compound	symmetry	system	theory	remark	result	experiment
Mn₂GaAlSi₂	P4mm, No. 99	-	HSEsol	-	optical dielectric constant 17.41; lowest optical phonon frequency at Γ 159 cm⁻¹; highest zone-centre vibrational frequency including the LO shift 534 cm⁻¹	-
MgSi₁₀C₁₀	R3m, No. 160	temperature: 300	DFT-r2SCAN	-	largest eigenvalue of κ_lat (r2SCAN, phonon BTE, T = 300 K) 135.10 W m⁻¹ K⁻¹; isotopically pure average lattice thermal conductivity at 300 K (r2SCAN, BTE) 122.58 W m⁻¹ K⁻¹; 4ph scattering rate Γ_4ph normalised by the total rate for heat-carrying modes at 300 K (BTE with r2SCAN force constants) 4.9 %; mean free path above which phonons carry half of the heat at 300 K (Boltzmann transport, r²SCAN) 90.8 nm; BTE-calculated LTC along the a axis at 300 K using r2SCAN 135.10 W m⁻¹ K⁻¹; b-axis κl at T = 300 K obtained by solving the BTE with the r²SCAN functional 135.10 W m⁻¹ K⁻¹	-
NiO	Fm-3m	(100) surface	r2SCAN+U	-	E_vac − E_VBM 5.2 eV	NiO (Fm-3m): ionisation energy = 5.4 eV
Cs₄KNiO₄	P2₁/c, No. 14	temperature: 300	r2SCAN+U	without scattering by spins	phonon thermal conductivity κph in the direction where it is highest, from the Boltzmann equation with r2SCAN+U at 300 K 0.54 W m⁻¹ K⁻¹; κl,avg (300 K, isotopically pure, BTE, r²SCAN+U) 0.42 W m⁻¹ K⁻¹; lattice thermal conductivity along the a axis at 300 K from the Boltzmann transport equation with r2SCAN+U 0.32 W m⁻¹ K⁻¹; lattice thermal conductivity along the b axis at 300 K (BTE, r2SCAN+U) 0.42 W m⁻¹ K⁻¹; κL along c at 300 K (r2SCAN+U, phonon BTE) 0.53 W m⁻¹ K⁻¹	-
RbNbO₂	Pma2, No. 28	-	r2SCAN+rVV10	-	calculated density 3.99 g/cm³; decomposition energy ΔEd (compound minus competing phases) 48 meV per atom; E_coh 5.63 eV/atom; DOS(EF) 0.21 per eV per atom	-
indium(II) oxide (InO)	I4/mmm, No. 139	-	DFT-r2SCAN	-	calculated density 5.96 g/cm³; E_coh 4.17 eV/atom	-
Ba2YAg5S6	C2/m	-	AMSET without the carriers' screening of phonons (r2SCAN's bands fitted to HSE06's, with spin-orbit coupling)	-	μe (AMSET, 600 K) 9 cm²/Vs; AMSET-calculated power factor (PF) at 600 K, maximised over electron concentration 4.0 μW/(cm K²); S (AMSET, ne = 10¹⁹ cm⁻³, T = 600 K) -335 μV/K; maximum n-type thermoelectric figure of merit at 600 K for an assumed κL 0.18; electron mobility μe at 600 K along the second-highest-mobility axis (AMSET) 8 cm²/Vs; 1/τ_POP (electrons, pure crystal, 600 K) 301.6 per ps	-
diyttrium tritelluride (Y₂Te₃)	Pnma, No. 62	NSP calculation	vdW-DF3-opt2	-	calculated density 6.25 g/cm³; DOS(EF) 0.014 per eV per atom	-